{"compound": "FePd5", "space_group": "Cmmm", "method": "DFT-r2SCAN", "Δa/a (%) per 1% ΔV/V": 0.32, "percent change in lattice parameter b per 1% change in volume": 0.32, "relative change in cell parameter c (%) for a relative volume change of 1%": 0.36}
{"compound": "monoclinic aluminum orthovanadate (AlVO4)", "space_group": "C2/m", "method": "DFT-r2SCAN", "Δa/a (%) per 1% ΔV/V": 0.27, "percent change in lattice parameter b per 1% change in volume": 0.19, "relative change in cell parameter c (%) for a relative volume change of 1%": 0.53}
{"compound": "post-perovskite magnesium metagermanate", "space_group": "Cmcm", "method": "DFT-r2SCAN", "Δa/a (%) per 1% ΔV/V": 0.29, "percent change in lattice parameter b per 1% change in volume": 0.39, "relative change in cell parameter c (%) for a relative volume change of 1%": 0.32}
{"compound": "Tl-1212 TlBa2YCu2O7", "method": "DFT-r2SCAN", "Δa/a (%) per 1% ΔV/V": 0.24, "relative change in cell parameter c (%) for a relative volume change of 1%": 0.52}
{"compound": "tetragonal iron trialuminide (FeAl3)", "space_group": "P4_2/mnm", "method": "DFT-r2SCAN", "Δa/a (%) per 1% ΔV/V": 0.24, "relative change in cell parameter c (%) for a relative volume change of 1%": 0.52}
{"compound": "rhombohedral Cu3 Fe2 Mg1 O8", "space_group": "R-3m", "method": "r²SCAN+U", "Δa/a (%) per 1% ΔV/V": 0.33, "relative change in cell parameter c (%) for a relative volume change of 1%": 0.34}
{"compound": "hexagonal titanium aluminum carbide 312 (Ti3AlC2)", "space_group": "P6_3/mmc", "method": "DFT-r2SCAN", "Δa/a (%) per 1% ΔV/V": 0.31, "relative change in cell parameter c (%) for a relative volume change of 1%": 0.39}
{"compound": "orthorhombic Ba3 Cu2 O5", "space_group": "Immm", "method": "DFT-r2SCAN", "Δa/a (%) per 1% ΔV/V": 0.40, "percent change in lattice parameter b per 1% change in volume": 0.32, "relative change in cell parameter c (%) for a relative volume change of 1%": 0.27}
{"compound": "SnV2O6", "space_group": "P-31m", "method": "DFT-r2SCAN", "remark": "In frozen waves, with the same functional and other k-points, the mode nearest to the one at 206 cm⁻¹ lies at 191, so that frequency is doubtful", "Δa/a (%) per 1% ΔV/V": 0.29, "relative change in cell parameter c (%) for a relative volume change of 1%": 0.41}
{"compound": "orthorhombic H4 Mg1 Rb2", "space_group": "Pnma", "method": "DFT-r2SCAN", "Δa/a (%) per 1% ΔV/V": 0.23, "percent change in lattice parameter b per 1% change in volume": 0.38, "relative change in cell parameter c (%) for a relative volume change of 1%": 0.38}
{"compound": "tetragonal Nb3 Te2", "space_group": "I4/mmm", "method": "r²SCAN+rVV10", "Δa/a (%) per 1% ΔV/V": 0.12, "relative change in cell parameter c (%) for a relative volume change of 1%": 0.75}
{"compound": "hexagonal Al1 C2 Mo2 Ti1", "space_group": "P6_3/mmc", "method": "DFT-r2SCAN", "Δa/a (%) per 1% ΔV/V": 0.32, "relative change in cell parameter c (%) for a relative volume change of 1%": 0.35}
{"compound": "orthorhombic O20 Sn7 Ti3", "space_group": "Cmmm", "method": "DFT-r2SCAN", "Δa/a (%) per 1% ΔV/V": 0.40, "percent change in lattice parameter b per 1% change in volume": 0.41, "relative change in cell parameter c (%) for a relative volume change of 1%": 0.19}
{"compound": "tetragonal Mo1 O6 V2", "space_group": "P4_2/mnm", "method": "r²SCAN+U", "remark": "In frozen waves, with the same functional and other k-points, the mode nearest to the one at 320i cm⁻¹ lies at 347i, so that frequency is doubtful; In frozen waves, with the same functional and other k-points, the mode nearest to the one at 226 cm⁻¹ lies at 211, so that frequency is doubtful", "Δa/a (%) per 1% ΔV/V": 0.38, "relative change in cell parameter c (%) for a relative volume change of 1%": 0.25}
{"compound": "monoclinic Ag1 Cu3 F6", "space_group": "C2/m", "method": "DFT-r2SCAN", "Δa/a (%) per 1% ΔV/V": 0.00, "percent change in lattice parameter b per 1% change in volume": 0.01, "relative change in cell parameter c (%) for a relative volume change of 1%": 0.94}
{"compound": "triclinic Cu3 Nb2 O8", "space_group": "P-1", "method": "DFT-r2SCAN", "Δa/a (%) per 1% ΔV/V": 0.22, "percent change in lattice parameter b per 1% change in volume": 0.07, "relative change in cell parameter c (%) for a relative volume change of 1%": 0.50}